Simulation summary

BaP<sub>8</sub> (barium phosphide) (P-1, no. 2); r²SCAN; E(VB) − E(VB−1): 0.41 eV
YNiCu2 (Cmcm); r²SCAN; formation energy per atom: -0.23 eV per atom
orthorhombic AlCl6Cu2 (Ibam); r²SCAN+rVV10; μ_Cu: 0.36 μB
intermetallic Mg<sub>3</sub>Ag<sub>2</sub>Ga<sub>9</sub> (Immm, no. 71); r²SCAN (remark: metallic, and in good metals electrons carry most of the heat); Pugh's ratio B/G: 4.43; speed of sound (longitudinal): 3.80 km/s; speed of sound (transverse waves): 1.58 km/s; v<sub>m</sub>: 1.79 km/s; Debye temperature: 203 K; minimal lattice thermal conductivity (k<sub>min</sub>): 0.56 W/(m·K)
Na<sub>2</sub>TlIn<sub>3</sub>I<sub>6</sub> (sodium thallium indium iodide) (C2/m, no. 12); r²SCAN+rVV10; V/N: 38.6 Å^3/atom
24R-silicon carbide; r²SCAN; average partial charge on silicon by Bader partitioning: 2.88 e; average partial charge on carbon by Bader partitioning: -2.88 e
intermetallic CeEuAu<sub>2</sub> (P2<sub>1</sub>/m, no. 11); r²SCAN; plasma energy ħω_p: 2.83 eV; √⟨v_F²⟩: 3.09 ×10⁵ m/s; product of electrical resistivity ρ and carrier mean free path λ: 21.3 ×10⁻¹⁶ Ω m²; minimum plasma frequency: 2.58 eV; maximum plasma energy ħω_p: 2.99 eV; figure of merit ρλ along the optimal transport axis: 20.0 ×10⁻¹⁶ Ω m²
intermetallic SrPd<sub>4</sub>In<sub>2</sub>Ga (R-3m, no. 166); r²SCAN; number of electrons in occupied 4d states per Pd atom: 9.4; centroid of the occupied Pd 4d PDOS (E<sub>F</sub> = 0): -3.16 eV; number of electrons in occupied 5s states per In atom: 1.2; centroid of the occupied In 5s PDOS (E<sub>F</sub> = 0): -5.97 eV; number of electrons in occupied 5p states per In atom: 2.2; centroid of the occupied In 5p PDOS (E<sub>F</sub> = 0): -2.84 eV
NaFe4Mo5O20 (P-1); r²SCAN+U; minimum molybdenum–oxygen bond distance d<sub>min</sub>: 1.72 Å; minimum iron–oxygen bond distance d<sub>min</sub>: 1.95 Å; minimum sodium–oxygen bond distance d<sub>min</sub>: 2.24 Å
intermetallic Ba<sub>3</sub>Au<sub>2</sub>Sn<sub>7</sub> (Cmmm, no. 65); r²SCAN; electronic density of states at the Fermi level N(E<sub>F</sub>): 0.42 per eV per atom
C<sub>3</sub>H<sub>4</sub>N<sub>4</sub>Na<sub>2</sub>O<sub>7</sub> (C2/c, no. 15); r²SCAN+SOC; valence-band spin splitting Δ<sub>v</sub>: 0.00 meV; linear spin-splitting coefficient for holes: 0.00 eV Å; conduction-band spin splitting: 0.00 meV; coefficient α of the linear-in-k spin splitting in the conduction band: 0.00 eV Å
Na2PtBr6 (R-3); r²SCAN+rVV10; band gap pressure coefficient: -71.0 meV/GPa; calculated bandgap volume deformation potential α<sub>V</sub>: 1.19 eV; calculated a<sub>V</sub> (lowest direct gap): 1.19 eV; hydrostatic bulk modulus: 16.8 GPa
KCoTc<sub>2</sub>O<sub>8</sub> (potassium cobalt technetium oxide) (P-3, no. 147); r²SCAN+U; number of electrons in occupied 3p states per K atom: 6.0; centroid of the occupied K 3p PDOS (E<sub>F</sub> = 0): -14.35 eV; number of electrons in occupied 3d states per Co atom: 7.2; centroid of the occupied Co 3d PDOS (E<sub>F</sub> = 0): -4.13 eV; number of electrons in occupied 4d states per Tc atom: 4.3; centroid of the occupied Tc 4d PDOS (E<sub>F</sub> = 0): -7.38 eV
Na3Np2VSe6 (C2/m); r²SCAN; electric field gradient (EFG) V<sub>zz</sub> at vanadium nuclei: -1.23 ×10²¹ V/m²; EFG asymmetry (V): 0.80; unsigned quadrupole coupling constant (QCC) of V: 1.55 MHz; highest nuclear quadrupole resonance frequency of vanadium: 0.310 MHz
ordered Hg<sub>0.5</sub>Cd<sub>0.5</sub>S (P-4m2, no. 115); r²SCAN+rVV10; m<sub>n</sub>* parallel to the (001) plane: 0.088 mₑ; electron effective mass along c: 0.091 mₑ
Ba<sub>2</sub>SnAsP (P2<sub>1</sub>/m, no. 11); r²SCAN+rVV10; E(VB) − E(VB−1): 0.18 eV
Ba<sub>2</sub>CeUSe<sub>6</sub> (barium cerium uranium selenide) (P2<sub>1</sub>/c, no. 14); r²SCAN+rVV10; minimum uranium–selenium bond distance d<sub>min</sub>: 2.73 Å; minimum cerium–selenium bond distance d<sub>min</sub>: 2.90 Å; minimum barium–selenium bond distance d<sub>min</sub>: 3.26 Å
CsAg<sub>4</sub>Mn<sub>3</sub>Cl<sub>12</sub> (cesium silver manganese chloride) (R32, no. 155); r²SCAN+U+rVV10; electronic density of states at the Fermi level N(E<sub>F</sub>): 0.46 per eV per atom
Ni<sub>9</sub>S<sub>8</sub> (nickel sulfide) (Fm-3m, no. 225); r²SCAN; saturation magnetisation μ_0M_s: 0.22 T; spin polarisation at the Fermi level: 51 %
orthorhombic AlBiMg14 (Amm2); r²SCAN (remark: metallic, and in good metals electrons carry most of the heat); Pugh's ratio B/G: 2.24; speed of sound (longitudinal): 5.02 km/s; speed of sound (transverse waves): 2.66 km/s; v<sub>m</sub>: 2.97 km/s; Debye temperature: 312 K; minimal lattice thermal conductivity (k<sub>min</sub>): 0.72 W/(m·K)
Sc<sub>2</sub>Hf<sub>2</sub>N<sub>3</sub> (scandium hafnium nitride) (C2/m, no. 12); r²SCAN; shear modulus G: 131 GPa; E-modulus: 320 GPa; Poisson's ratio ν: 0.22; ρ<sub>calc</sub>: 8.77 g cm⁻³; hydrostatic bulk modulus: 189 GPa; universal anisotropy: 0.17
BaPtSn2Ge (I4mm); r²SCAN; average interband ε₂ between 800 and 2500 nm: 33
intermetallic ThPt<sub>2</sub> (I4/mmm, no. 139); r²SCAN; thorium 6d density of states at the Fermi energy per eV per thorium atom: 0.33; thorium 5f density of states at the Fermi energy per eV per thorium atom: 0.13; platinum 5d density of states at the Fermi energy per eV per platinum atom: 0.065
NiGaS<sub>2</sub> (nickel gallium sulfide) (P-4m2, no. 115); r²SCAN+SOC; Ni orbital magnetic moment (spin quantization axis along b): 0.086 μB; local orbital moment on Ni for spin quantisation along the c axis: 0.057 μB